Calculated properties

Formula  Case  Method  Remark  Activation barrier from the adsorbed reactant [eV]  Reverse activation barrier from the separately adsorbed products [eV]  Energy of the transition state less that on the clean surface, both relative to the gas [eV]
the reaction HCOOH* → HCOO* + H* on Ru(10-15) precovered with 8.9 O per nm²  1.35 nm² cell  RPBE//rev-vdW-DF2  the layer rearranges into a higher form than its reference, and a lower one may exist; the search may have missed a lower arrangement of the layer  1.04  0.99  0.93
N$_2$H$_4$* → NH$_2$NH* + H* on Ir(211) already carrying 9.1 × 10¹⁴ NH/cm²  1.09 nm² cell  optB88-vdW//rev-vdW-DF2  the same calculation in rev-vdW-DF2 missed its lab check on clean surfaces' barriers; the layer rearranges into a higher form than its reference, and a lower one may exist  1.33  0.91  1.39